{"formula": "lithium bismuth titanium oxide (LiBiTi2O6)", "sg": "Pm, #6", "case": "neutral O vacancy (V_O) (next to 2 Li and 2 Ti), 30-atom cell", "xc": "PBE", "mean outward shift of the defect site's first shell of neighbours [Å]": 0.106, "largest shift of a host atom [Å]": 0.291}